HSE06 on r2SCAN+rVV10 geometries predicts that wurtzite-type Al0.75Sc0.25N with magnesium substituted on 8.33% and zirconium on 8.33% of the cation sites (unstressed, one Al28Sc12Zr4Mg4N48 SQS, uniform polarity inversion across the flat-layer hexagonal state) has a computed band-gap energy (at the transition state) of 2.6 eV.

r2SCAN meta-GGA gives P replacing Si at the (111) twin boundary in NiSi with the MnP structure (one solute per 1.14 nm² of boundary area) (remark: not checked against measurements; the cut leaves faces that lie above the crystal's plain ones) a Rice-Wang change in work of separation per solute atom, solute at its most stable site on either fracture surface (negative if embrittling) of -0.39 eV, a ΔW_sep (solute at its lowest-energy fracture-surface site) of -0.05 J m⁻² and a fracture-surface segregation energy, lowest over the sites of both surfaces, relative to substitutional solute in bulk NiSi (negative = attractive) of -0.79 eV.

PBEsol on HSE06 geometries predicts that the Sr-Si pair (Sr_Zr–Si_Zr) in monoclinic ZrO2 (charge -1, spin 1/2, about C1 symmetry, nucleus: Sr with 8 O at 2.27 to 3.05 Å, part of the defect, 4.59 Å from the atom with the most spin) (remark: this charge is never the stable one) has a ⁸⁷Sr QCC (eQV_zz/h) of 90.6 MHz and a Voronoi atomic spin population ρ of 0.008 electrons.

r2SCAN+rVV10 gives the reaction Ti(NH3)* + NH3(g) → Ti(NH3)2* at a top Ti atom (originally bonded to 4 O and 2 F) on anatase TiO2(101) covered with 10.3 F per nm² (1.16 nm² supercell) (remark: not checked against measurements; a state may be metastable) an energy of reaction for ligand uptake of -0.77 eV.

r2SCAN meta-GGA gives the F-F pair (F_O–F_O) in hexagonal GeO2 (charge state 0) (remark: such values missed their lab check) an O 1s XPS binding energy shift from the pristine host (initial-state approximation, one atom 3.7 Å away from the defect center) of -0.27 eV, a Ge 2p XPS binding energy shift from the pristine host (initial-state approximation, one atom 3.8 Å away from the defect center) of 0.48 eV, an initial-state O 1s core-level binding-energy shift relative to the perfect crystal (single atom 3.9 Å from the defect center, lower value of the 2 inequivalent sites at that distance) of -0.20 eV, an O 1s BE(defective) − BE(pristine), initial state only, single atom, higher-valued of 2 kinds of site at 3.9 Å from the defect centre of 0.23 eV, a Ge 2p XPS binding energy shift from the pristine host (initial-state approximation, one atom 4.0 Å away from the defect center) of -0.07 eV and an O 1s XPS binding energy shift from the pristine host (initial-state approximation, one atom 4.0 Å away from the defect center) of -0.19 eV.

optB88-vdW//rev-vdW-DF2 gives Ti(N(CH3)2)2Cl2 adsorbed on Al-terminated γ-TiAl(110) precovered with 17.5 Al per nm² (1.37 nm² cell) (remark: the same calculation in rev-vdW-DF2 missed its lab check on clean surfaces) an energy of adsorption (negative = exothermic) of -1.64 eV and an E_ads − E_ads(clean surface), positive if weaker of 0.76 eV.

CCSD(T)//ωB97X-D3(BJ) gives the electron-induced loss of a singly charged chlorine cation from gas-phase HfCl4(AsH3) leaving neutral HfCl3(AsH3) and 2 free electrons (remark: not checked against measurements) a 0 K thermochemical limit for the reaction of 18.02 eV.

binary-encounter-Bethe (BEB) theory on G0W0 levels//ωB97X-D3(BJ) gives gaseous BMe2(hfac) (name: (hexafluoroacetylacetonato)dimethylborane) (remark: not checked against measurements) a Maxwell-averaged electron ionisation rate coefficient ⟨σv⟩ at T_e = 2 eV of 2.3e-16 m³/s, a Maxwell-averaged electron ionisation rate coefficient ⟨σv⟩ at T_e = 3 eV of 2.4e-15 m³/s, a Maxwell-averaged electron ionisation rate coefficient ⟨σv⟩ at T_e = 5 eV of 2e-14 m³/s and a Maxwell-averaged electron ionisation rate coefficient ⟨σv⟩ at T_e = 10 eV of 1.3e-13 m³/s.

r2SCAN+rVV10 predicts that the reaction Y-O + H2 → Y-H + H-O of one molecule with one Y-O bond in a-Y2O3 (for the bond with the lowest-lying transition state identified) (remark: barely checked against measurements; a learned potential made the glass; probably about 0.2 eV too low, to judge by coupled cluster on molecules; the search is unsure in glasses with a metal; the molecule may have easier ways to react; includes the molecule's move from another atom, where it may react more easily) has an activation energy relative to the molecule's lowest-energy state next to the bond of 0.09 eV.

ωB97M-V/SMD//B3LYP-D4 gives H3O⁺-promoted hydrolysis in water of the Y-O bond in Y(OH)2(H2O)-OSi(OH)3, a cluster model of yttrium silicate (3 extra explicit H2O, [etchant] = 1 M, hydrolysis pathway) (remark: this method missed its lab check; the change with temperature is unreliable; the metal has fewer neighbors than in many solids, so may react far more easily than its film; the metal may hold too few waters; ωB97M-V's barriers on metals are below measured ones; forms with a further bridge, which can be much lower, were left out) a ΔG‡ at 80 °C (maximum rise in G from the reactants or any prior minimum) of 53.3 kJ/mol, a log10 of the Eyring rate constant per bond (s⁻¹) at 80 °C and 1 M etchant of 5.0, a ΔG‡ at 160 °C (maximum rise in G from the reactants or any prior minimum) of 55.6 kJ/mol and a log10 of the Eyring rate constant per bond (s⁻¹) at 160 °C and 1 M etchant of 6.2.

HISS predicts that an ordinary Ge–Ge bond carrying an added H atom near the GeO2/Ge(001) interface, with the GeO2 nitrided (1.1 angstroms inside the germanium from interface 2) (remark: one site in one model; the passivant doesn't stay bonded at the defect; the defect moves or rebonds away from this site; not checked against measurements) has a binding energy of H relative to a free H atom (positive if bound), charge state 0 before and after binding of 1.93 eV.

LAK with a full core hole on r2SCAN geometries gives a hydroxyl's O at interstitial H (charge +1) in amorphous Ga2O3 (remark: such values missed their lab check; a learned potential made the glass; some sites include a lasting rearrangement of the glass) an O K-edge onset shift relative to the same atom without the defect, averaged over 31 sites of 1.74 eV, an O K-edge absorption onset shift relative to the same atom without the defect, minimum over 31 sites of 0.82 eV, an O K-edge absorption onset shift relative to the same atom without the defect, maximum over 31 sites of 2.92 eV, a 1σ scatter of the energy shift of the O K-edge XAS onset over 31 sites of 0.54 eV, a shift of the O K-edge absorption onset relative to the same atom without the defect, mean over the 26 sites bonded to 2 Ga of 1.77 eV and a shift of the O K-edge absorption onset relative to the same atom without the defect, mean over the 5 sites bonded to 3 Ga of 1.58 eV.

RPBE predicts that substitutional Ti on the Ni sublattice at the Σ7 (321)/[-111] STGB in CsCl-type NiAl (one solute per 0.92 nm² of boundary area) (remark: not checked against measurements) has a Rice-Wang change in work of separation per solute atom, solute at its most stable site on either fracture surface (negative if embrittling) of 0.26 eV.

rev-vdW-DF2//r2SCAN+rVV10 predicts that the reaction Cu* + Cl* + Hhfac(g) → Cu vacancy + Cu(hfac)(g) + HCl(g) at a top Cu atom (originally bonded to 3 Cl) on CuCl(110) (1.60 nm² supercell) (remark: r2SCAN+rVV10 missed its lab check on which materials etch; the whole slab distorted, so it may not be the real surface) has an overall reaction energy per removed atom of 2.53 eV.

HSE06 hybrid DFT gives Au replacing Mg (Au_Mg) in MgO (Fm-3m) (charge 0, spin 1/2, about D4h symmetry, nucleus: Au with 6 O at 2.19 to 2.37 Å, part of the defect and with the most spin) a Voronoi atomic spin population ρ of 0.544 electrons, a site-projected net spin of s character (PAW sphere) of -0.016 electrons, a p-orbital spin population in the atom's PAW sphere of -0.011 electrons and an integrated d spin density inside the atomic PAW sphere of 0.567 electrons.

rev-vdW-DF2 gives an ordered monolayer of the carboxylic acid C13H10O2 (R-COOH → RCOO* + ½ H2, R = biphenyl-4-yl) on unmodified gold (111) (4.58 molecules/nm², 2 per cell) (remark: without the herringbone reconstruction) an average number of bonds formed with the substrate of 2 per molecule and a mean d(O_mol–Au_surf) of 2.24 Å.

r2SCAN+rVV10 gives the reaction O-H* + O-SnMe(NMe2)2* → (O)2SnMe(NMe2)* + HNMe2 (later ligand exchange; following O-H* + SnMe(NMe2)3 → O-SnMe(NMe2)2* + HNMe2; the grafted Sn is bonded to one O of the surface) on amorphous SiO2 with 4.1 OH per nm² (1.45 nm² cell) (remark: one patch of a glass that a learned potential made) a position of the slab's highest filled level on the vacuum scale following the reaction and release of any volatile product of -5.40 eV, an E_LUMO − E_vac of the slab after reaction, with any gaseous byproduct removed of -1.71 eV and a net change over the step in the simulation cell's out-of-plane dipole (positive outwards, initial surface to final surface, any gas-phase product removed) of -0.34 e Å.

r2SCAN-D4/SMD//B3LYP-D4 gives Si–N bond hydrolysis of the Si₃N₄ cluster model Si(NHSiH3)2F–NHSiH3 in water, assisted by CH₃COOH (extra explicit waters: 3, etchant: 1 M, mechanism: associative) (remark: this method missed its lab check) a Gibbs free energy of the fourth transition state (Si-N bond cleavage) relative to the separated reactants at 25 °C of 11.2 kJ/mol and a ΔG of the product complex vs. separated reactants (25 °C) of -13.4 kJ/mol.

HSE06-D3(BJ)//r2SCAN+rVV10 predicts that the reaction N-SiH2(NHtBu)* + N → N-SiH(NHtBu)* + NH (hydrogen abstraction by a radical; following N-H* + SiH2(NHtBu)2 → N-SiH2(NHtBu)* + tBuNH2; the grafted Si is bonded to one NH of the surface) on β-Si3N4(0001) with NH2 at 6.0 × 10¹⁴ cm⁻² and NH at 6.0 × 10¹⁴ cm⁻² (cell area 1.50 nm²) has a computed E_gap (thin slab, incl. surface states, before reaction) of 4.18 eV, a highest occupied level of the slab relative to the vacuum level before the reaction of -4.97 eV, an E_LUMO of the slab vs. vacuum (before the step) of -0.79 eV, a computed band gap E_g of the thin slab with surface states at the transition-state geometry of 2.64 eV, a computed HOMO–LUMO gap of the thin slab after reaction (including surface states, any gaseous by-product removed) of 2.78 eV and a position of the slab's highest filled level on the vacuum scale following the reaction and release of any volatile product of -4.43 eV.

HSE06-D3(BJ)//r2SCAN+rVV10 predicts that the etch step SOCl2(g) → Cl (on 2 In) + SOCl (on 1 In and 1 O), with the surface's In-O parted (SOCl2 breaking its S-Cl bond) on adsorbate-free bixbyite In2O3(111) (cell area 1.78 nm²) has a computed electronic gap of the starting thin slab model, counting surface states of 2.35 eV, a highest occupied level of the slab relative to the vacuum level before reaction of -7.22 eV, an energy of the lowest unoccupied state of the initial slab, referenced to vacuum of -4.87 eV, a computed energy gap E_g of the thin slab with its surface states at the transition state of 2.39 eV and a computed bandgap of the thin slab with surface states in the adsorbed-product configuration of 2.40 eV.

HSE06 (partly with r2SCAN force constants) + T-matrix and Boltzmann transport predicts that a substitutional Ir dopant (Ir_Ge) in diamond-cubic Ge (q = -1, defect density 1×10²⁰ cm⁻³, RTA at 300 K, without phonon-carrier scattering) (remark: the same calculation in r2SCAN missed its lab check on dopants that give free carriers; rough, as its electronic state depends on the k-points; rough, as an atom is too loosely held to be harmonic; the force constants are rough) has a cut-off frequency below which phonon modes account for 50% of the lattice heat conduction of 2.8 THz and a phonon mean free path (MFP) at which cumulative κ reaches 50% of the total of 47 nm.

r2SCAN on r2SCAN+rVV10 geometries gives an N atom (in H3N2; bonded to 2 H and N, and to Ag of the surface) of the adsorbed product of the step N2H4 → NHNH2* + H* (N2H4 dissociates at a bond to H) on Ag(111) (clean surface) (coverage = 0.87/nm2) (remark: the product may have lower forms) a Bader charge on N in the ground state of -0.82 e, a final-state Bader charge of N, including the core-hole charge of -0.95 e and a Bader electrons gained by the adsorbate upon core-hole creation (overestimates the charge transfer) of 0.50.

r2SCAN meta-GGA predicts that ZnO:Ca (8.33 cat%), layered hexagonal structure with the layers fixed flat (on a wurtzite-phase (0001) template at +3% epitaxial strain, single quasirandom Zn44Ca4O48 supercell) (remark: not checked against measurements) has an a of 3.380 Å and a unit-cell parameter c of 4.659 Å.

RPBE//r2SCAN+rVV10 gives the etch step (*P)2(*PF)GaF → the surface without it + GaF(g) (GaF leaving; once the site has reacted with 1 F2) on bare GaP(110) (1.25 nm² cell) (remark: not checked against measurements) an E_rxn to the isolated products of 1.86 eV and a desorption energy (E_des) of the gas-phase product of 0.47 eV.

LDA on r2SCAN+rVV10 geometries predicts that a short-circuited IrAl/PbZr0.5Ti0.5O3/IrAl (001) heterostructure with Ir-terminated IrAl and with PbZr0.5Ti0.5O3 in the tetragonal P4mm phase (16 cation planes thick, ending in (Zr,Ti)O2 below and PbO above, ordered alloy, CsCl-type IrAl strained to fit the film, abrupt single-domain model, at the bottom electrode) (remark: the same calculation in r2SCAN+rVV10 missed its lab check; the electrode is strained by up to 5.7%; sensitive to the k-mesh; carriers spilled into the film in r2SCAN+rVV10, so barriers and fields reflect a pinned band edge, not the interface; includes any change in the interface's bonding) has a change in electron Schottky barrier height on polarization reversal (P away from minus toward the electrode) of 1.23 eV.

r2SCAN on r2SCAN+rVV10 geometries gives an N atom (bonded to 2 C and Ti, and to Cu of the surface; one of 2 alike) of intact adsorbed Ti(NMe2)4 on bare Cu(111) (coverage 0.67 per nm²) a Bader charge on N in the ground state of -1.22 e, a final-state Bader charge of N, including the core-hole charge of -1.19 e and a Bader electrons gained by the adsorbate upon core-hole creation (overestimates the charge transfer) of 0.54.

LDA on r2SCAN+rVV10 geometries predicts that a wurtzite Al0.67Sc0.33N(0001) thin film sandwiched between VN(001) electrodes under short-circuit conditions (8 cation layers, ordered alloy whose minority cations form zigzag chains, rocksalt VN pseudomorphic to the film, single ferroelectric domain, abrupt junctions) (remark: the same calculation in HSE06 missed its lab check; sensitive to spin) has an electron barrier height for polarization directed away from the interface of 1.14 eV, a φ_Bn at the interface where P points from the film into the electrode of 0.47 eV, an E_F − E_V at the interface that the polarisation points away from of 1.34 eV and a hole barrier Φ_h at the interface with positive bound polarization charge of 2.01 eV.

HSE06 on r2SCAN geometries predicts that an O atom (bonded to 3 In and 1 Ga; 3.18 Å from the defect) at an O vacancy (charge +2; the missing O was bonded to 3 In; nearest metals In at 2.4 Å, In at 2.6 Å, In at 2.8 Å, In at 2.8 Å and Ga at 2.9 Å) in amorphous In-Ga-O with In:Ga = 3:1 (remark: such values missed their lab check; a learned potential made the glass) has a C_Q(¹⁷O) of 4.05 MHz.

transition-state theory on RPBE//r2SCAN+rVV10 predicts that the reaction NH3 → NH2* + H* (dissociative adsorption) on bare Pt(111) (1.07 nm² cell) (remark: r2SCAN+rVV10 missed its lab check on barriers; its electronic state is in doubt) has a log10(rate/s⁻¹) per free site from the gas at 1 Torr, 300 °C of -3.8, a log10(rate/s⁻¹) per free site from the gas at 1 Torr, 400 °C of -2.8, a base-10 logarithm of the rate constant (s⁻¹) at 100 °C, with the adsorbed state as the initial state of -3.4, a base-10 logarithm of the rate constant (s⁻¹) at 200 °C, with the adsorbed state as the initial state of 0.0, a base-10 logarithm of the rate constant (s⁻¹) at 300 °C, with the adsorbed state as the initial state of 2.2 and a base-10 logarithm of the rate constant (s⁻¹) at 400 °C, with the adsorbed state as the initial state of 3.8.

DFT (PBEsol) gives polar orthorhombic HfO2 (space group 29) with cation-site In at 6.25% and compensating O vacancies on 1.56% of the O sublattice ((001) film, 0% biaxial strain, Hf30In2O63 SQS cell, homogeneous polarization switching via Pbcm with O crossing the cation planes) (remark: not checked against measurements) a ferroelectric switching barrier of 178.8 meV per formula unit, a total energy change on polarization reversal with the dopant configuration frozen of 11.5 meV per formula unit and a P_s along c (ΔP/2) of 67.9 μC/cm².

r2SCAN meta-GGA gives Re replacing W (Re_W) in W2C (P-31m) (chemical potentials bounded by the elemental phases or spontaneous vacancy formation, competing compounds not considered) (remark: not checked against measurements) a heat of solution of bulk rhenium at the W-rich limit of 0.48 eV and a heat of solution of bulk rhenium at the C-rich limit of 0.44 eV.

r2SCAN+rVV10 predicts that an O vacancy near the interface of a-HfO2 on ML WS2 (6.1 Å into the amorphous HfO2 from interface 1, total charge 0, reaction: the O vacancy + H2 → 2 H on its cations) (remark: one path at one site in one model; the H2 is bound to the site; not checked against measurements) has an initial-state energy on the reaction path, measured from the bare neutral site and isolated H2 of 0.11 eV, a saddle-point energy relative to the neutral site and H2 at infinite separation of 0.18 eV and an energy of the final state with respect to the neutral site plus free H2 of -1.39 eV.